Compound	Space group	Case	Method	Energy of formation [eV/atom]	measured
monoclinic Cr<sub>2</sub>Ga<sub>3</sub>Si	C2, no. 5	-	r²SCAN	0.0	-
trigonal TaMo<sub>2</sub>C<sub>2</sub>	P-3m1, no. 164	-	r²SCAN	-0.4	-
cubic Ni<sub>7</sub>Ge	Fm-3m, no. 225	-	r²SCAN	-0.1	-
monoclinic molybdenum dioxide (MoO<sub>2</sub>)	P2<sub>1</sub>/c, no. 14	-	r2SCAN+rVV10	-2.0	MoO2 (monoclinic, P21/c): formation enthalpy = -589 kJ/mol
rhombohedral NiVO<sub>2</sub>	R-3m, no. 166	-	r2SCAN+U	-1.6	-
rhombohedral BaLaO<sub>2</sub>	R-3m, no. 166	-	r²SCAN	-2.9	-
monoclinic Cs<sub>2</sub>Mg<sub>3</sub>H<sub>8</sub>	C2/m, no. 12	-	r²SCAN	-0.3	-
orthorhombic Sn<sub>3</sub>Se<sub>5</sub>	Pnma, no. 62	-	r2SCAN+rVV10	-0.4	-
monoclinic ordered NiHf<sub>0.5</sub>Zr<sub>0.5</sub>S<sub>3</sub>	P2/m, no. 10	-	r2SCAN+rVV10	-1.2	-
monoclinic CaGe<sub>2</sub>Bi<sub>2</sub>	P2<sub>1</sub>/m, no. 11	-	r²SCAN	-0.2	-
orthorhombic Cu<sub>2</sub>Ga<sub>2</sub>O<sub>5</sub>	Cmc2<sub>1</sub>, no. 36	-	r²SCAN	-1.4	-
orthorhombic YbBeF<sub>4</sub>	Pnna, no. 52	-	HSE	-3.7	-
orthorhombic CoAl<sub>2</sub>	Pnma, no. 62	-	r²SCAN	-0.3	-
trigonal Ag<sub>2</sub>Zn<sub>3</sub>O<sub>4</sub>	P3m1, no. 156	-	r²SCAN	-1.0	-
BiGaZrO5	Pbam	-	r2SCAN+rVV10	-2.4	-
monoclinic VSnAs<sub>2</sub>	C2/m, no. 12	-	r2SCAN+rVV10	-0.3	-
trigonal Ca<sub>2</sub>CuSe<sub>3</sub>	P3m1, no. 156	-	r²SCAN	-1.6	-
monoclinic CoCu<sub>2</sub>As<sub>4</sub>	P2/c, no. 13	ISPIN = 1	r2SCAN+rVV10	0.1	-
rhombohedral Sc<sub>3</sub>GaO<sub>6</sub>	R-3, no. 148	-	r2SCAN+U	-3.5	-
orthorhombic Zr<sub>3</sub>Mo<sub>2</sub>Co<sub>2</sub>Si<sub>2</sub>	Pnma, no. 62	-	r²SCAN	-0.5	-
tetragonal Zn<sub>2</sub>HfO<sub>4</sub>	P4<sub>1</sub>22, no. 91	-	r²SCAN	-2.5	-
monoclinic Ta<sub>3</sub>C	C2/m, no. 12	-	r²SCAN	-0.5	-
triclinic Ca<sub>3</sub>RuCu<sub>2</sub>	P-1, no. 2	-	r²SCAN	0.0	-
tetragonal ScAgC	I4mm, no. 107	ISPIN = 1	r²SCAN	-0.4	-
orthorhombic Th<sub>3</sub>Ir<sub>2</sub>Ga<sub>2</sub>	Immm, no. 71	-	r²SCAN	-0.9	-
tetragonal Sc<sub>3</sub>O<sub>4</sub>	I4/mmm, no. 139	-	r²SCAN	-3.5	-
trigonal NiAl<sub>3</sub>Ge<sub>3</sub>	P3m1, no. 156	-	r²SCAN	-0.2	-
monoclinic FeSb<sub>3</sub>O<sub>6</sub>	Cc, no. 9	-	r2SCAN+U+rVV10	-1.5	-
orthorhombic yttrium monocarbide (YC)	Cmcm, no. 63	-	r2SCAN+rVV10	-0.4	-
MgAl3GeN5	P21	-	r²SCAN	-1.2	-
cubic germanium selenide (GeSe)	P2<sub>1</sub>3, no. 198	-	r²SCAN	-0.2	GeSe (Pnma): formation enthalpy = -50.3 kJ/mol (298.15 K)
monoclinic Ga<sub>2</sub>NbO<sub>5</sub>	Cc, no. 9	-	HSE	-2.2	-